PBE0@PBE gives the Ge1 Si3(11-20) surface (P3m1) (3.9 Å film, hydrogen-capped) an ionization potential (IP) of 6.4 eV.

HSE06 predicts that the Ca1 Cl1 P1 Sr1(110) surface (P4/mmm) (12.1 Å film) has a calculated minimum vertical band gap of 1.507 eV.

LDA gives Au_Cu in tetragonal CuZr2 (1 in 9) a D(E) averaged from about 0.4 eV below to about 0.4 eV above EF of 0.712 states/eV per atom.

PBE+D3(BJ) gives Cl substituting for Se in a sheet of GeSe (under -1% of biaxial strain in its plane, 1 in 16) (remark: doubtful: the moment doesn't fit the electron count, so bands are partly filled on this k-mesh) a net spin magnetic moment per cell of 0.511 Bohr magnetons and a largest on-site spin moment of 0.113 Bohr magnetons.

BLYP gives Fe2P-type Pt2Ge (P-62m) a D(E) averaged from about 0.4 eV below to about 0.4 eV above EF of 0.236 states/eV per atom.

rev-vdW-DF2 predicts that Ag1 I6 Li1 Re1 (R3) has a largest on-site spin moment of 2.194 Bohr magnetons.

PBEsol gives O5 Ta2 (Pbam) a unit-cell parameter a of 5.699 angstrom, a unit-cell parameter b of 11.96 angstrom and a unit-cell edge length c of 3.572 angstrom.

PBEsol gives the Mo2 W3(100) surface (C2/m) (3.5 Å film) a γ_surf of 3.5 J/m².

PET-OMAD-S (machine-learned potential) predicts that the Mo1 N2 W1(100) surface (Pmm2) (7.1 Å film) has a γ_surf of 2.0 J/m².

BLYP gives Sn2SiGeO8 (Pmmm) (remark: doubtful) a polycrystalline shear modulus in the Voigt-Reuss-Hill approximation of 76.30 GPa, a Young's modulus (Voigt–Reuss–Hill average) of 197.0 GPa, a ν (Hill average) of 0.291, a polycrystalline longitudinal sound velocity of 6.802 km s⁻¹, a shear sound speed (polycrystalline) of 3.694 km s⁻¹ and a Debye temperature from elastic constants of 543.1 K.

PBE gives the Nb1 O4 V1(100) surface (P-42_1m) (7.1 Å film) a work function of 5.4 eV.

HSE06 predicts that the As1 Be1 K4 P1(11-20) surface (R3m) (5.7 Å film) has a calculated minimum vertical band gap of 0.929 eV.

r2SCAN predicts that Ta substituting for Ca in CaCu5 (P6/mmm) (25% Ta) has a D(E) averaged from about 0.4 eV below to about 0.4 eV above EF of 0.487 states/eV per atom.

optB88-vdW predicts that YInSi2O7 (C2) has an enthalpy of formation of -2.9 eV atom⁻¹.

LDA predicts that a 2D sheet of Ge3 S1 Sb6 Se2 Te9 (remark: doubtful) has an ionization potential (IP) of 5.2 eV.

PBEsol predicts that Hg1 Pb3 Se1 Te3 (Amm2) (remark: without LO-TO splitting) has a highest-frequency Γ mode without LO–TO splitting of 142 cm^-1.